NaZn2Cr2O10H3 (#12)
functional: r2SCAN+rVV10
modulus of rigidity: 37 GPa
E: 95 GPa